DFT results

magnesium silicon phosphide (MgSiP₂) (space group P4̄m2)
functional: r²SCAN
density ρ: 2.29 g/cm3
formation energy with respect to competing phases: 94 meV atom⁻¹
E_coh: 3.72 eV atom⁻¹
expt.: MgSiP2 (chalcopyrite, I-42d): density = 2.3 g/cm³ (298 K, X-ray)

Rb₂HgSe₂ (space group Pbam)
functional: r²SCAN+rVV10
density ρ: 4.97 g/cm3
formation energy with respect to competing phases: -34 meV atom⁻¹
E_coh: 2.57 eV atom⁻¹

SrO (space group P63/mmc)
functional: r²SCAN
density ρ: 5.04 g/cm3
formation energy with respect to competing phases: 48 meV atom⁻¹
E_coh: 5.25 eV atom⁻¹
expt.: SrO (Fm-3m): cohesive energy = 240 kcal/mol; SrO (cubic, Fm-3m): density = 4.99 g/cm³ (single crystal, 300 K)

ZnB2O4 (space group Ibam)
functional: r²SCAN+rVV10
density ρ: 3.56 g/cm3
formation energy with respect to competing phases: 101 meV atom⁻¹
E_coh: 5.96 eV atom⁻¹
expt.: ZnB2O4 (phase not stated): density = 4.2 g/cm³ (single crystal)

OsAsTe (space group P2₁/c)
functional: r²SCAN
density ρ: 10.82 g/cm3
formation energy with respect to competing phases: -60 meV atom⁻¹
E_coh: 4.69 eV atom⁻¹
expt.: density = 10.99 g/cm³ (arsenopyrite type, 298 K, X-ray density)

Rb₂PtH₃Br₃ (space group P31m)
functional: r²SCAN
density ρ: 4.50 g/cm3
formation energy with respect to competing phases: 8 meV atom⁻¹
E_coh: 2.97 eV atom⁻¹

cadmium selenocyanate (Cd(SeCN)₂) (space group P2₁/c)
functional: r²SCAN
density ρ: 3.59 g/cm3
formation energy with respect to competing phases: 413 meV atom⁻¹
E_coh: 4.23 eV atom⁻¹

Na₂MgGeS₄ (space group I4̄)
functional: rev-vdW-DF2
density ρ: 2.37 g/cm3
formation energy with respect to competing phases: 24 meV atom⁻¹

SrPd₉Si₂P₃ (space group P6₃/mmc)
functional: r²SCAN
density ρ: 7.81 g/cm3
E_coh: 4.51 eV atom⁻¹
density of states at the Fermi level: 0.538 per eV per atom

1:2 ordered perovskite barium calcium niobate
functional: r²SCAN
density ρ: 5.87 g/cm3
E_coh: 6.36 eV atom⁻¹

CoMoN₂ (space group P6₃/mmc), spin polarisation off
functional: r²SCAN
density ρ: 8.47 g/cm3
E_coh: 5.23 eV atom⁻¹
density of states at the Fermi level: 0.483 per eV per atom

cesium hydride (CsH) (space group Pm3̄m)
functional: r²SCAN+rVV10
density ρ: 4.17 g/cm3
formation energy with respect to competing phases: -73 meV atom⁻¹
E_coh: 1.86 eV atom⁻¹
expt.: CsH (Fm-3m): cohesive energy = 82 kcal/mol; CsH (rock salt, Fm-3m): density = 3.42 g/cm³ (direct determination)

Cs₂Ni₃S₄ (space group Fmmm)
functional: r²SCAN
density ρ: 4.29 g/cm3
formation energy with respect to competing phases: -105 meV atom⁻¹
E_coh: 3.91 eV atom⁻¹

Li₃IrAl₄ (space group R3m)
functional: r²SCAN
density ρ: 4.60 g/cm3
E_coh: 3.75 eV atom⁻¹
density of states at the Fermi level: 0.256 per eV per atom

MgHfGe₂Te₆ (space group R3)
functional: r²SCAN+rVV10
density ρ: 5.95 g/cm3
formation energy with respect to competing phases: 20 meV atom⁻¹
E_coh: 3.68 eV atom⁻¹

Ba₂OsH₆ (space group Fm3̄m)
functional: r²SCAN+D3
density ρ: 6.09 g/cm3
formation energy with respect to competing phases: -210 meV atom⁻¹